Relaxed structures from a DFT study of interstitial H in amorphous In-Mg-Zn oxide (In:Mg:Zn = 3:1:2)

They can include metastable forms and reference structures, such as a clean host or a free molecule. Learned potentials proposed many of the starting structures, and made any amorphous part.

A periodic cell (HIn36Mg12O90Zn24, charge +1), relaxed in HSE06:
163
Lattice="12.6694 0 0 0 12.6694 0 0 0 12.6694" pbc="T T T"
O 5.548 1.54 0.009
Zn 10.28 2.894 0.004
O 3.096 9.199 0.008
In 8.122 9.489 0
Zn 2.587 5.479 0.244
O 4.145 11.737 0.394
O 8.079 11.657 0.369
Mg 0.747 2.564 0.494
O 8.639 1.949 0.607
Mg 6.067 12.304 0.644
In 12.276 5.735 0.654
O 11.137 7.474 0.744
Zn 11.932 12.374 0.74
O 2.464 1.641 0.775
In 6.751 5.873 0.757
O 11.697 1.766 0.937
In 4.206 2.837 0.883
In 4.575 8.078 0.887
O 1.136 4.341 1.102
Zn 12.11 9.161 1.226
Mg 3.008 10.553 1.461
O 5.274 4.469 1.752
O 3.139 6.582 1.806
Mg 9.424 7.227 1.757
O 6.357 7.676 1.839
O 9.061 9.224 1.799
O 8.416 5.548 1.89
O 11.547 10.923 1.933
Zn 9.539 11.248 1.938
O 1.703 11.697 2.321
Zn 8.202 1.274 2.367
O 6.686 0.018 2.656
O 0.7 8.748 2.743
O 3.941 9.352 2.728
In 2.282 0.909 2.778
O 9.933 0.558 2.905
O 4.127 2.072 2.947
O 12.476 5.814 2.865
In 11.294 2.085 2.953
Mg 1.044 4.306 3.046
Zn 6.195 3.607 3.15
H 11.418 4.84 3.097
Zn 3.991 5.358 3.175
O 0.705 2.318 3.265
O 10.796 4.061 3.368
Mg 8.872 4.546 3.44
In 2.541 7.88 3.373
O 7.809 2.821 3.589
O 9.971 7.281 3.666
In 0.362 10.68 3.669
Zn 5.39 0.913 3.815
In 6.235 7.875 3.799
Zn 9.658 9.187 3.896
O 9.116 11.006 3.935
In 12.08 7.388 4.178
O 2.441 4.557 4.344
O 4.383 7.003 4.304
In 7.199 11.477 4.391
O 5.06 4.201 4.55
Zn 4.237 10.246 4.46
O 7.227 6.315 4.708
O 11.583 9.395 4.804
O 12.407 12.327 4.784
O 2.546 0.997 4.885
O 6.252 9.586 4.929
O 2.302 10.352 4.903
O 5.14 11.918 4.854
In 10.294 12.549 4.91
In 3.563 2.857 5.095
O 1.407 7.364 5.121
O 11.1 1.961 5.197
In 0.546 1.597 5.405
O 9.055 4.369 5.481
In 9.136 6.669 5.538
O 8.264 0.404 5.606
O 5.763 1.739 5.64
In 7.834 2.623 5.788
In 5.42 5.769 5.811
O 11.272 6.168 5.841
In 11.076 4.014 5.853
O 8.886 8.845 5.857
O 0.538 3.629 6.212
In 1.675 5.526 6.192
Zn 2.248 11.841 6.16
Zn 1.843 8.941 6.253
Zn 10.611 9.603 6.523
In 5.436 12.51 6.849
O 10.447 11.665 6.929
O 3.648 5.613 6.99
In 7.146 9.096 6.964
O 6.649 4.163 7.073
O 6.124 7.27 7.128
O 1.214 0.592 7.169
O 3.444 2.672 7.221
O 3.478 8.789 7.262
Zn 5.344 2.719 7.425
O 6.987 11.183 7.421
O 1.082 10.358 7.488
O 9.101 6.767 7.643
O 3.61 11.988 7.657
In 8.643 12.634 7.709
O 8.699 2.087 7.793
In 12.291 12.163 7.848
O 0.619 6.392 7.874
O 11.187 4.207 8.014
In 11.174 6.377 8.074
O 11.038 8.619 8.137
In 7.463 5.774 8.212
Mg 2.803 1.065 8.259
Zn 0.233 3.222 8.282
O 6.056 1.121 8.362
In 4.383 7.334 8.441
Mg 3.559 4.308 8.477
O 11.887 1.45 8.736
Mg 0.074 9.242 8.764
In 3.008 10.105 8.791
Zn 10.166 2.905 9.01
O 7.541 9.006 9.129
In 7.308 2.958 9.216
O 1.733 4.024 9.154
Zn 9.398 8.374 9.316
O 5.227 3.441 9.525
O 8.656 4.495 9.468
O 6.106 6.282 9.607
Zn 7.009 10.888 9.581
O 12.101 11.002 9.56
O 3.537 5.916 9.712
In 1.51 6.196 9.731
O 1.556 8.411 9.725
O 8.763 11.941 9.674
O 4.649 9.01 9.809
O 3.222 1.343 10.247
O 10.497 6.812 10.166
In 5.327 1.075 10.399
Zn 10.366 10.978 10.415
O 2.612 11.09 10.575
O 5.711 11.739 10.683
In 11.975 1.15 10.817
O 7.322 1.648 10.762
O 10.099 2.17 10.819
Mg 2.333 3.091 10.759
In 6.3 7.937 10.795
Mg 5.064 5.062 10.872
O 9.609 9.392 11.13
Zn 0.691 10.822 11.075
O 0.59 2.625 11.289
In 9.097 5.53 11.276
Mg 4.437 10.357 11.439
In 8.821 0.466 11.604
Zn 11.068 8.118 11.551
Zn 1.699 8.351 11.699
O 7.116 4.543 11.833
O 1.151 6.398 11.835
O 10.734 12.339 11.793
In 2.721 0.123 11.937
O 3.565 4.064 11.979
O 8.047 7.243 12.049
O 12.638 9.289 12.004
O 0.674 12.515 12.025
O 5.147 6.622 12.178
O 6.068 9.415 12.288
Zn 7.115 2.764 12.422
O 10.622 4.75 12.483

A periodic cell (HIn36Mg12O90Zn24, charge +1), relaxed in r2SCAN:
163
Lattice="12.6694 0 0 0 12.6694 0 0 0 12.6694" pbc="T T T"
O 5.548 1.513 0.029
Zn 10.315 2.873 0.024
O 3.107 9.135 0.011
Zn 2.538 5.408 0.303
O 8.074 11.649 0.408
O 4.114 11.642 0.494
O 8.656 1.943 0.615
Mg 0.754 2.563 0.559
In 6.736 5.843 0.732
O 11.056 7.424 0.739
Mg 6.028 12.291 0.683
O 2.502 1.675 0.765
In 12.286 5.768 0.751
Zn 11.991 12.401 0.757
In 4.624 8.059 0.907
O 11.702 1.737 0.963
In 4.287 2.863 0.982
Zn 11.289 9.376 1.018
O 1.052 4.334 1.218
Mg 2.877 10.392 1.557
O 3.291 6.482 1.745
Mg 9.264 7.133 1.665
H 0.739 8.637 1.747
O 9.307 9.249 1.678
O 5.418 4.47 1.813
O 6.484 7.698 1.855
Zn 9.453 11.492 1.95
O 11.484 11.023 1.983
O 8.28 5.39 2.09
O 1.645 11.764 2.268
Zn 8.152 1.414 2.405
O 1.247 9.104 2.425
O 6.703 0.071 2.65
In 2.331 0.91 2.793
O 0.451 6.392 2.803
O 4.034 9.209 2.795
O 9.881 0.608 2.942
O 4.089 2.078 2.988
In 11.336 2.075 2.997
Mg 0.755 4.359 3.177
Zn 4.023 5.197 3.154
O 0.745 2.251 3.313
Zn 6.735 4.468 3.324
In 2.432 7.551 3.345
O 11.304 4.129 3.424
Mg 9.361 4.428 3.355
O 7.934 2.921 3.617
O 9.932 7.204 3.59
In 0.346 10.753 3.629
Zn 5.482 1.051 3.809
In 5.989 7.926 3.787
Zn 9.645 9.158 3.798
O 9.079 10.977 3.878
O 2.396 4.553 4.34
O 4.26 6.884 4.343
In 11.999 7.303 4.268
Zn 4.166 10.299 4.416
In 7.16 11.474 4.373
O 5.146 4.17 4.535
O 7.072 6.281 4.621
O 11.599 9.364 4.652
O 5.106 11.956 4.803
O 2.574 0.96 4.941
O 2.254 10.434 4.877
O 12.372 12.298 4.867
In 10.254 12.539 4.934
O 6.215 9.592 4.978
In 3.583 2.859 5.078
O 1.358 7.427 5.2
O 11.078 1.93 5.254
In 0.561 1.58 5.431
O 9.13 4.421 5.401
In 9.025 6.62 5.464
O 8.232 0.362 5.616
O 5.796 1.736 5.658
In 7.866 2.645 5.751
In 11.144 4.004 5.828
In 5.354 5.738 5.848
O 8.886 8.814 5.77
O 11.25 6.175 5.861
Zn 2.293 11.911 6.14
In 1.677 5.541 6.219
Zn 1.862 9.004 6.225
O 0.579 3.614 6.255
Zn 10.594 9.574 6.455
In 5.441 12.508 6.822
In 7.146 9.081 6.946
O 10.414 11.595 6.934
O 6.687 4.144 7.077
O 3.626 5.616 7.058
O 6.114 7.255 7.135
O 1.216 0.597 7.215
O 3.468 2.672 7.232
O 3.476 8.809 7.266
Zn 5.368 2.703 7.423
O 1.083 10.356 7.5
O 6.964 11.153 7.468
O 9.078 6.788 7.59
O 3.619 11.999 7.674
In 8.614 12.62 7.73
O 8.727 2.083 7.771
In 12.287 12.124 7.831
O 0.607 6.383 7.906
O 11.196 4.187 8.007
In 11.149 6.353 8.057
O 11.027 8.614 8.09
In 7.469 5.775 8.22
Mg 2.803 1.077 8.29
Zn 0.243 3.201 8.303
O 6.09 1.098 8.37
Mg 3.556 4.275 8.516
In 4.354 7.334 8.46
O 11.859 1.433 8.739
Mg 0.075 9.21 8.745
In 3.013 10.144 8.795
Zn 10.195 2.857 8.993
In 7.328 2.949 9.21
O 1.736 3.986 9.202
O 7.552 8.991 9.158
Zn 9.417 8.399 9.287
O 5.226 3.424 9.547
O 8.693 4.489 9.451
O 6.118 6.265 9.629
Zn 6.96 10.884 9.594
O 12.101 10.966 9.574
O 8.749 11.909 9.704
O 3.532 5.904 9.755
In 1.488 6.165 9.778
O 1.496 8.385 9.796
O 4.651 9.02 9.817
O 10.486 6.777 10.138
O 3.205 1.321 10.279
In 5.319 1.085 10.414
Zn 10.369 10.958 10.416
O 2.601 11.059 10.618
O 5.692 11.732 10.737
In 11.994 1.131 10.827
O 7.328 1.646 10.773
O 10.11 2.173 10.834
Mg 2.33 3.055 10.833
In 6.308 7.95 10.777
Mg 5.053 5.049 10.89
O 9.654 9.344 11.145
Zn 0.677 10.773 11.105
O 0.555 2.654 11.346
In 9.118 5.474 11.284
Zn 11.137 8.005 11.486
Mg 4.404 10.33 11.486
In 8.827 0.463 11.61
O 7.137 4.512 11.816
Zn 1.655 8.338 11.758
O 10.732 12.301 11.823
O 1.125 6.381 11.894
In 2.745 0.091 12.015
O 3.583 4.056 12.036
O 0.68 12.499 12.015
O 5.202 6.641 12.148
O 12.549 9.287 12.1
O 8.166 7.176 12.25
O 6.093 9.405 12.289
Zn 7.111 2.744 12.448
O 10.572 4.752 12.627
In 8.14 9.502 12.655

A periodic cell (HIn36Mg12O90Zn24, charge +1), relaxed in HSE06:
163
Lattice="12.6694 0 0 0 12.6694 0 0 0 12.6694" pbc="T T T"
O 5.548 1.515 0.031
Zn 10.314 2.876 0.024
O 3.112 9.129 0.008
Zn 2.525 5.404 0.307
O 8.076 11.647 0.398
O 4.12 11.647 0.473
O 8.653 1.939 0.611
Mg 0.765 2.567 0.559
In 12.278 5.763 0.734
In 6.74 5.852 0.744
O 11.073 7.422 0.739
Mg 6.033 12.303 0.702
Zn 11.978 12.421 0.745
O 2.508 1.669 0.77
In 4.605 8.043 0.907
O 11.71 1.753 0.971
In 4.291 2.855 0.982
Zn 11.303 9.381 1.003
O 1.031 4.341 1.219
Mg 2.893 10.389 1.545
Mg 9.282 7.121 1.658
O 9.316 9.251 1.668
O 5.409 4.466 1.817
O 3.274 6.488 1.753
H 0.721 8.583 1.81
O 6.44 7.689 1.862
O 11.502 11.027 1.969
Zn 9.459 11.476 1.953
O 8.268 5.395 2.114
O 1.692 11.755 2.292
Zn 8.164 1.411 2.41
O 1.243 9.09 2.438
O 6.705 0.071 2.667
In 2.324 0.919 2.795
O 0.434 6.399 2.806
O 4.023 9.212 2.797
O 9.897 0.614 2.94
O 4.085 2.072 2.988
In 11.35 2.073 3.003
Mg 0.742 4.371 3.175
Zn 4.026 5.204 3.154
O 0.749 2.256 3.314
Zn 6.726 4.455 3.328
O 11.29 4.114 3.423
Mg 9.352 4.417 3.364
In 2.433 7.551 3.357
O 7.928 2.915 3.629
O 9.932 7.206 3.598
In 0.359 10.755 3.617
Zn 5.476 1.052 3.831
In 5.991 7.925 3.793
Zn 9.653 9.157 3.808
O 9.082 10.979 3.882
O 2.381 4.565 4.338
O 4.267 6.889 4.339
In 11.996 7.298 4.274
Zn 4.161 10.318 4.397
In 7.173 11.482 4.383
O 5.13 4.168 4.555
O 7.065 6.294 4.641
O 11.616 9.356 4.648
O 5.127 11.948 4.826
O 12.376 12.317 4.809
O 2.566 0.987 4.937
O 2.253 10.443 4.89
In 10.272 12.538 4.918
O 6.251 9.589 4.962
In 3.545 2.884 5.065
O 1.362 7.421 5.205
O 11.094 1.931 5.255
In 0.557 1.582 5.43
O 9.135 4.409 5.401
In 9.024 6.61 5.459
O 8.27 0.354 5.612
O 5.843 1.717 5.674
In 7.874 2.638 5.757
In 11.145 4.003 5.823
In 5.348 5.745 5.849
O 8.897 8.803 5.788
O 11.25 6.167 5.856
Zn 2.298 11.925 6.14
O 0.575 3.62 6.248
In 1.672 5.545 6.224
Zn 1.861 9.014 6.231
Zn 10.61 9.569 6.457
In 5.453 12.508 6.838
In 7.152 9.076 6.934
O 10.454 11.607 6.924
O 3.619 5.621 7.05
O 6.691 4.149 7.077
O 6.103 7.259 7.138
O 1.214 0.598 7.209
O 3.461 2.688 7.21
O 3.462 8.813 7.289
Zn 5.358 2.715 7.393
O 6.986 11.161 7.443
O 1.078 10.358 7.521
O 9.072 6.75 7.575
O 3.624 12.004 7.668
In 8.653 12.605 7.708
O 8.702 2.063 7.777
O 0.593 6.339 7.919
In 12.303 12.132 7.859
O 11.184 4.181 7.998
In 11.141 6.344 8.051
O 11.03 8.596 8.091
In 7.463 5.764 8.225
Mg 2.818 1.087 8.277
Zn 0.244 3.225 8.301
O 6.033 1.118 8.382
Mg 3.56 4.285 8.515
In 4.353 7.343 8.452
O 11.877 1.428 8.755
Mg 0.066 9.211 8.757
In 3.006 10.151 8.799
Zn 10.174 2.861 8.99
O 7.548 8.991 9.135
In 7.3 2.933 9.202
O 1.748 3.986 9.212
Zn 9.407 8.381 9.283
O 5.227 3.454 9.536
O 8.658 4.47 9.466
O 6.136 6.282 9.636
Zn 6.982 10.889 9.575
O 12.088 10.964 9.571
O 3.538 5.92 9.741
O 8.756 11.925 9.685
In 1.5 6.167 9.774
O 1.482 8.369 9.791
O 4.637 9.014 9.815
O 10.456 6.766 10.129
O 3.218 1.311 10.283
In 5.319 1.058 10.42
Zn 10.36 10.966 10.425
O 2.594 11.055 10.616
O 5.687 11.716 10.702
In 11.995 1.155 10.832
O 7.319 1.637 10.766
O 10.114 2.175 10.834
Mg 2.348 3.051 10.832
In 6.279 7.962 10.769
Mg 5.056 5.06 10.886
O 9.638 9.347 11.139
Zn 0.664 10.786 11.099
In 9.1 5.471 11.288
O 0.575 2.65 11.351
Zn 11.107 7.997 11.485
Mg 4.41 10.333 11.483
In 8.827 0.473 11.608
O 7.143 4.522 11.843
Zn 1.642 8.338 11.756
O 10.73 12.326 11.81
O 1.121 6.371 11.883
In 2.739 0.089 12.013
O 3.583 4.054 12.05
O 0.68 12.507 12.011
O 12.537 9.286 12.075
O 5.212 6.645 12.152
O 8.195 7.163 12.293
O 6.114 9.397 12.275
Zn 7.114 2.742 12.436
O 10.563 4.76 12.618
In 8.144 9.493 12.658

A periodic cell (HIn36Mg12O90Zn24, charge +1), relaxed in r2SCAN:
163
Lattice="12.6694 0 0 0 12.6694 0 0 0 12.6694" pbc="T T T"
O 5.547 1.515 0.039
Zn 10.329 2.919 0.023
In 8.14 9.52 0.028
O 8.075 11.659 0.412
O 4.089 11.628 0.505
O 8.667 1.981 0.623
Mg 0.715 2.379 0.553
In 12.343 5.863 0.721
Mg 6.016 12.285 0.693
O 2.523 1.691 0.773
In 6.715 5.855 0.755
O 11.101 7.527 0.786
Zn 11.925 12.333 0.752
O 11.638 1.698 0.968
In 4.306 2.878 1.001
H 1.803 4.524 0.992
In 4.659 8.192 0.961
Zn 12.119 9.199 1.235
O 0.941 4.187 1.266
Mg 2.739 10.374 1.552
O 3.258 6.493 1.707
Mg 9.303 7.182 1.722
O 5.405 4.496 1.839
O 9.043 9.203 1.838
O 6.437 7.658 1.88
O 11.486 10.924 1.959
Zn 9.506 11.302 1.981
O 8.304 5.423 2.053
O 1.592 11.801 2.272
Zn 8.178 1.373 2.397
O 1.053 9.124 2.413
O 6.698 0.067 2.647
In 2.347 0.903 2.81
O 0.402 6.294 2.786
O 3.959 9.254 2.763
O 9.88 0.538 2.946
In 11.299 2.028 3.007
O 4.093 2.081 2.997
Zn 3.971 5.253 3.154
In 2.316 7.628 3.211
O 0.716 2.207 3.318
Mg 0.675 4.305 3.273
Mg 9.349 4.446 3.341
O 11.276 4.076 3.441
Zn 6.706 4.453 3.352
O 7.921 2.916 3.596
O 9.944 7.147 3.624
In 0.363 10.718 3.679
Zn 5.49 1.051 3.807
In 5.997 7.89 3.821
Zn 9.607 9.117 3.821
O 9.088 10.957 3.962
O 2.368 4.531 4.341
O 4.213 6.917 4.326
In 11.998 7.303 4.263
Zn 4.172 10.294 4.403
In 7.159 11.465 4.358
O 5.103 4.193 4.545
O 7.061 6.242 4.635
O 11.556 9.339 4.701
O 5.115 11.957 4.8
O 2.286 10.448 4.911
O 12.376 12.248 4.946
O 2.573 0.965 4.954
O 6.186 9.583 4.968
In 10.247 12.51 4.954
In 3.578 2.856 5.09
O 1.354 7.425 5.155
O 11.069 1.898 5.272
In 0.551 1.555 5.439
O 9.119 4.403 5.4
In 9.023 6.592 5.489
O 8.213 0.376 5.62
O 5.778 1.749 5.655
In 7.862 2.634 5.737
In 11.125 3.983 5.842
O 8.844 8.77 5.788
In 5.296 5.76 5.851
O 11.256 6.152 5.869
O 0.566 3.602 6.243
In 1.664 5.551 6.194
Zn 1.89 8.982 6.21
Zn 2.309 11.919 6.159
Zn 10.564 9.547 6.463
In 5.446 12.514 6.815
In 7.107 9.076 6.951
O 10.386 11.575 6.954
O 6.691 4.132 7.083
O 3.593 5.622 7.1
O 1.224 0.595 7.235
O 6.09 7.237 7.15
O 3.466 2.67 7.251
O 3.495 8.793 7.271
Zn 5.368 2.705 7.426
O 1.096 10.336 7.505
O 6.951 11.148 7.464
O 9.073 6.766 7.617
O 3.634 12.009 7.692
In 8.603 12.619 7.727
O 8.755 2.082 7.763
In 12.284 12.104 7.792
O 0.595 6.365 7.887
O 11.196 4.188 8.021
In 11.14 6.353 8.07
O 11.016 8.604 8.103
In 7.447 5.764 8.226
Mg 2.803 1.077 8.314
Zn 0.245 3.189 8.287
O 6.115 1.095 8.369
Mg 3.546 4.257 8.539
In 4.328 7.322 8.503
O 11.856 1.43 8.726
Mg 0.073 9.198 8.75
In 3.013 10.145 8.779
Zn 10.208 2.854 8.999
O 7.528 8.992 9.15
In 7.361 2.913 9.186
O 1.724 3.974 9.217
Zn 9.395 8.388 9.287
O 5.251 3.411 9.532
O 8.671 4.498 9.481
O 6.108 6.279 9.648
Zn 6.962 10.893 9.596
O 12.085 10.971 9.55
O 1.539 8.338 9.731
O 8.728 11.931 9.706
O 3.526 5.875 9.834
In 1.466 6.138 9.751
O 4.636 9.01 9.841
O 10.489 6.82 10.181
O 3.212 1.344 10.3
In 5.329 1.086 10.418
Zn 10.347 10.969 10.385
O 2.593 11.076 10.599
O 5.682 11.73 10.741
In 11.981 1.139 10.809
O 7.332 1.656 10.788
O 10.109 2.198 10.843
In 6.315 7.965 10.788
Mg 2.318 3.077 10.875
Mg 5.187 4.966 10.857
O 9.58 9.382 11.124
Zn 0.667 10.85 11.068
In 9.128 5.505 11.288
O 0.537 2.661 11.364
Mg 4.388 10.338 11.484
In 8.831 0.471 11.641
Zn 11.045 8.136 11.565
Zn 1.678 8.373 11.68
O 7.082 4.529 11.831
O 10.74 12.308 11.781
O 1.25 6.351 11.912
In 2.76 0.097 12.023
O 12.614 9.294 11.983
O 0.68 12.54 12.05
O 3.606 4.066 12.054
O 5.061 6.63 12.177
O 8.069 7.191 12.172
O 6.073 9.402 12.315
Zn 7.114 2.752 12.459
Zn 3.157 5.925 12.48
O 10.626 4.807 12.625
O 3.098 9.137 12.663

A periodic cell (HIn36Mg12O90Zn24, charge +1), relaxed in HSE06:
163
Lattice="12.6694 0 0 0 12.6694 0 0 0 12.6694" pbc="T T T"
O 5.551 1.514 0.04
Zn 10.33 2.925 0.031
In 8.13 9.514 0.032
O 8.077 11.656 0.397
O 4.095 11.633 0.48
O 8.668 1.977 0.619
Mg 0.753 2.455 0.571
In 12.333 5.866 0.709
Mg 6.02 12.294 0.701
Zn 11.938 12.364 0.744
O 2.529 1.688 0.776
In 6.717 5.852 0.762
O 11.104 7.525 0.785
O 11.679 1.736 0.974
In 4.308 2.869 0.995
In 4.639 8.171 0.951
Zn 12.132 9.204 1.22
O 0.97 4.249 1.306
H 1.807 4.722 1.252
Mg 2.757 10.373 1.539
O 3.202 6.458 1.706
Mg 9.32 7.177 1.739
O 5.397 4.489 1.846
O 9.026 9.191 1.834
O 6.394 7.637 1.881
O 11.498 10.934 1.934
Zn 9.516 11.287 1.976
O 8.304 5.433 2.061
O 1.635 11.8 2.279
Zn 8.183 1.371 2.4
O 1.057 9.125 2.411
O 6.697 0.065 2.659
In 2.334 0.918 2.808
O 0.368 6.307 2.797
O 3.948 9.24 2.752
O 9.894 0.553 2.941
In 11.315 2.023 3.011
O 4.085 2.078 2.997
Zn 3.969 5.255 3.156
In 2.296 7.623 3.203
O 0.718 2.224 3.322
Mg 0.633 4.319 3.307
Mg 9.33 4.429 3.347
O 11.252 4.058 3.447
Zn 6.685 4.44 3.368
O 7.906 2.913 3.606
O 9.939 7.156 3.642
In 0.379 10.721 3.655
Zn 5.477 1.046 3.824
In 6.002 7.884 3.818
Zn 9.604 9.12 3.835
O 9.09 10.965 3.955
O 2.346 4.543 4.346
O 4.219 6.919 4.311
In 11.989 7.306 4.281
Zn 4.171 10.298 4.38
In 7.17 11.471 4.363
O 5.081 4.191 4.575
O 7.051 6.243 4.646
O 11.569 9.337 4.696
O 5.133 11.942 4.817
O 2.562 0.987 4.947
O 6.217 9.573 4.947
O 2.287 10.449 4.912
O 12.378 12.275 4.855
In 10.266 12.51 4.935
In 3.537 2.876 5.079
O 1.356 7.421 5.154
O 11.081 1.896 5.278
In 0.543 1.553 5.437
O 9.118 4.389 5.399
In 9.018 6.579 5.487
O 8.249 0.366 5.616
O 5.817 1.725 5.667
In 7.866 2.622 5.744
In 11.116 3.976 5.842
In 5.278 5.777 5.847
O 8.853 8.761 5.806
O 11.252 6.141 5.867
O 0.555 3.606 6.231
In 1.657 5.556 6.199
Zn 1.896 8.99 6.212
Zn 2.307 11.922 6.155
Zn 10.581 9.546 6.463
In 5.456 12.507 6.825
In 7.115 9.068 6.943
O 10.434 11.592 6.942
O 6.707 4.117 7.088
O 3.583 5.628 7.093
O 6.082 7.237 7.148
O 1.214 0.589 7.224
O 3.455 2.681 7.229
O 3.486 8.79 7.294
Zn 5.355 2.708 7.4
O 6.973 11.149 7.44
O 1.094 10.339 7.521
O 9.062 6.724 7.601
O 3.636 12.009 7.679
In 8.641 12.599 7.706
O 8.74 2.056 7.771
In 12.296 12.117 7.843
O 0.577 6.321 7.897
O 11.182 4.18 8.014
In 11.127 6.344 8.064
O 11.018 8.585 8.1
In 7.436 5.746 8.227
Mg 2.814 1.08 8.296
Zn 0.245 3.212 8.281
O 6.066 1.101 8.376
Mg 3.55 4.265 8.535
In 4.333 7.327 8.508
O 11.885 1.427 8.762
Mg 0.068 9.193 8.752
In 3.011 10.145 8.781
Zn 10.194 2.848 9
O 7.528 8.986 9.132
In 7.339 2.896 9.171
O 1.734 3.971 9.222
Zn 9.39 8.377 9.293
O 5.256 3.43 9.508
O 8.638 4.48 9.494
O 6.113 6.288 9.644
Zn 6.986 10.892 9.579
O 12.073 10.951 9.553
In 1.474 6.134 9.743
O 1.525 8.319 9.721
O 8.741 11.942 9.687
O 3.527 5.884 9.821
O 4.636 8.999 9.842
O 10.465 6.813 10.174
O 3.226 1.327 10.297
In 5.331 1.057 10.418
Zn 10.344 10.982 10.412
O 2.594 11.067 10.592
O 5.687 11.713 10.715
In 11.994 1.181 10.84
O 7.327 1.645 10.776
Mg 5.201 4.962 10.848
In 6.307 7.959 10.79
O 10.116 2.208 10.851
Mg 2.344 3.07 10.868
O 9.567 9.388 11.132
Zn 0.665 10.848 11.059
In 9.112 5.504 11.283
O 0.566 2.681 11.384
Mg 4.396 10.336 11.479
In 8.833 0.482 11.637
Zn 11.025 8.135 11.567
Zn 1.674 8.363 11.669
O 7.086 4.533 11.849
O 10.742 12.343 11.779
O 1.243 6.341 11.898
In 2.754 0.096 12.02
O 3.645 4.042 12.035
O 12.613 9.285 11.97
O 0.686 12.538 12.028
O 5.055 6.619 12.185
O 8.051 7.184 12.153
O 6.077 9.384 12.314
Zn 7.117 2.745 12.442
Zn 3.154 5.883 12.461
O 10.622 4.819 12.613
O 3.1 9.129 12.658

A periodic cell (HIn36Mg12O90Zn24, charge -1), relaxed in r2SCAN:
163
Lattice="12.6694 0 0 0 12.6694 0 0 0 12.6694" pbc="T T T"
O 5.557 1.549 0.011
In 8.083 9.514 0.094
Zn 2.508 5.401 0.306
O 8.038 11.663 0.437
Mg 0.709 2.53 0.501
O 4.066 11.684 0.504
O 8.688 1.974 0.586
Mg 6.008 12.279 0.61
O 2.491 1.727 0.751
In 12.258 5.814 0.786
In 6.668 5.918 0.762
O 11.079 7.519 0.817
Zn 11.919 12.37 0.799
In 4.27 2.879 0.944
In 4.548 8.125 0.898
O 11.681 1.738 0.967
O 0.997 4.312 1.172
Zn 12.126 9.204 1.173
Mg 2.738 10.426 1.547
O 3.242 6.513 1.722
Mg 9.244 7.204 1.716
O 5.36 4.49 1.762
O 6.332 7.701 1.885
O 8.996 9.221 1.915
O 11.489 10.901 1.972
Zn 9.514 11.296 1.968
O 8.203 5.394 2.12
O 1.621 11.821 2.346
Zn 8.213 1.342 2.353
O 1.049 9.172 2.355
O 6.707 0.072 2.625
In 2.328 0.964 2.775
O 3.925 9.259 2.773
O 9.925 0.545 2.894
O 0.413 6.331 2.851
O 4.12 2.087 2.952
In 11.29 2.104 2.977
Mg 0.75 4.323 3.149
Zn 4.034 5.282 3.138
Zn 6.731 4.297 3.178
In 2.288 7.682 3.187
O 0.711 2.247 3.304
O 11.296 4.153 3.426
Mg 9.365 4.532 3.387
O 8.009 2.881 3.584
O 9.969 7.122 3.627
In 0.34 10.724 3.671
Zn 5.491 1.035 3.769
In 5.953 7.951 3.821
Zn 9.642 9.14 3.848
O 9.1 10.996 3.967
O 2.462 4.488 4.263
O 4.226 6.891 4.349
In 7.162 11.477 4.34
In 12.003 7.289 4.357
Zn 4.151 10.308 4.407
O 5.223 4.196 4.463
O 7.139 6.418 4.672
O 11.55 9.344 4.764
O 5.1 11.981 4.788
O 2.599 1.019 4.912
O 2.268 10.487 4.93
O 12.369 12.265 4.936
In 10.238 12.573 4.923
O 6.181 9.631 4.982
In 3.699 2.841 5.079
O 1.388 7.512 5.108
O 11.035 1.942 5.204
In 0.545 1.553 5.419
O 9.147 4.438 5.418
In 9.068 6.654 5.526
O 8.171 0.405 5.605
O 5.751 1.786 5.637
In 7.898 2.655 5.727
In 11.194 4.042 5.798
In 5.484 5.742 5.801
O 8.87 8.839 5.804
In 1.936 5.558 6
O 11.229 6.215 6.016
Zn 2.431 12.015 6.06
O 0.586 3.537 6.194
Zn 1.827 9.043 6.219
Zn 10.542 9.63 6.548
In 5.468 12.541 6.805
O 10.38 11.7 6.903
O 3.836 5.545 7.025
In 7.125 9.11 6.96
O 6.751 4.143 7.079
O 1.272 0.524 7.178
O 6.111 7.293 7.163
O 3.475 8.822 7.213
O 3.486 2.652 7.252
H 1.155 6.054 7.446
Zn 5.392 2.746 7.475
O 6.958 11.174 7.471
O 9.001 6.875 7.642
O 0.928 10.193 7.587
O 3.658 11.988 7.66
In 12.328 12.011 7.717
In 8.607 12.617 7.723
O 8.758 2.074 7.753
O 11.186 4.082 7.986
Zn 0.303 3.155 8.213
Mg 2.815 1.036 8.298
In 7.399 5.817 8.265
O 6.13 1.114 8.363
In 10.789 6.077 8.354
In 4.318 7.355 8.428
O 10.809 9.215 8.394
Mg 3.527 4.281 8.494
O 11.94 1.448 8.613
Mg 0.031 8.852 8.789
In 2.94 10.105 8.788
Zn 10.319 2.618 8.915
O 12.507 6.92 8.907
In 7.431 2.968 9.197
O 1.701 4.013 9.207
O 7.438 9.05 9.197
Zn 9.296 8.523 9.373
O 5.283 3.453 9.534
O 8.695 4.584 9.466
Zn 6.95 10.942 9.635
O 3.496 5.91 9.709
O 6.075 6.316 9.676
O 1.757 8.485 9.75
O 12.154 11.5 9.721
O 8.744 11.929 9.701
In 1.457 6.148 9.804
O 4.634 9.075 9.796
O 3.238 1.363 10.262
O 10.112 6.883 10.277
In 5.349 1.155 10.41
Zn 10.404 10.934 10.369
O 2.635 11.17 10.564
In 12.04 0.885 10.709
O 7.37 1.688 10.773
O 10.178 2.059 10.775
Mg 2.293 3.047 10.81
In 6.22 8.034 10.78
O 5.724 11.808 10.822
Mg 5.024 5.081 10.888
Zn 0.746 10.771 11.058
O 9.537 9.457 11.229
O 0.567 2.449 11.281
In 9.006 5.492 11.4
Mg 4.364 10.397 11.474
In 8.834 0.429 11.63
Zn 10.936 8.099 11.59
Zn 1.682 8.318 11.704
O 7.078 4.55 11.855
O 1.132 6.395 11.93
O 12.562 9.234 11.886
O 10.698 12.249 11.894
In 2.724 0.139 12.005
O 3.55 4.072 11.995
O 5.144 6.692 12.14
O 0.706 12.394 12.161
O 6.029 9.451 12.323
O 8.159 7.21 12.443
Zn 7.138 2.765 12.455
Zn 10.39 2.842 12.58
O 10.571 4.751 12.619
O 3.059 9.207 12.652
